Simulation summary

Nb2NiO6 in P-31m, trigonal by r2SCAN+U => maximum magnetic moment on an individual atom 1.74 μ_B, saturation magnetization 0.00 T, ferromagnetic stabilization energy relative to the lowest competing magnetic order -5 meV per magnetic atom
CoCs4I2S2 in Immm, orthorhombic by r2SCAN+rVV10 => mean atomic volume 40.6 Å³/atom
LaFeO3 in P31c by r2SCAN+U => maximum magnetic moment on an individual atom 3.90 μ_B, saturation magnetization 0.00 T, ferromagnetic stabilization energy relative to the lowest competing magnetic order -141.1 meV per magnetic atom [measured: LaFeO3 (Pnma): saturation magnetisation 0.008294 T (weak ferromagnetism of canted antiferromagnet); LaFeO3 (orthorhombic perovskite, Pnma): ordered moment 4.4 μB (for Fe, neutron diffraction)]
GeMn2Ni2Si in Pmc21, orthorhombic by DFT-r2SCAN => mean atomic volume 12.6 Å³/atom
OsTc in P-6m2, hexagonal by DFT-r2SCAN => E_f -0.09 eV atom⁻¹
Ge2Pd3Sr in P6/mmm, hexagonal by DFT-r2SCAN => mean atomic volume 18.8 Å³/atom
VFe3 in P4/mmm by DFT-r2SCAN => E_f -0.10 eV atom⁻¹
Cu3F11K2 in Immm, orthorhombic by DFT-r2SCAN => density 3.70 g/cm³, atomisation energy per atom 3.45 eV atom⁻¹